[DFT-r2SCAN] NaSrWReO8 in I-4: mean atomic volume = 14.3 Å³/atom
[DFT-PBEsol] Ba₂IrO₆Ta in Fm3̄m, No. 225: ΔE_f = -2.50 eV per atom
[DFT-r2SCAN] Al₂CoFe in I4/mmm, No. 139, (101)-oriented surface: WF = 3.98 eV
[a search for hops corrected in HSE06 (with a learned potential, which alone relaxed some or all structures)] C₃₃Si₃₁ in P4̄3m, No. 215, ion: Cu, by: interstitial, directions: 1 (remark: here with no correction for the supercell's size): E_m (Cu_i, lowest-barrier path, HSE06) = 2.08 eV
[DFT-r2SCAN] OTi in Pm3̄m, No. 221, neutral Ti vacancy: change in total supercell magnetisation on introducing a vacancy = -10.67 μ_B
[DFT-r2SCAN] La4Si2O8NF in P21: mean atomic volume = 15.0 Å³/atom
[r²SCANh] Zn15Sn(CN2)16 in C2: ΔE_f = -0.12 eV per atom
[DFT-r2SCAN] O₄Rh₂Sr in Pnma, No. 62, (100)-oriented surface: ionization potential = 1.51 eV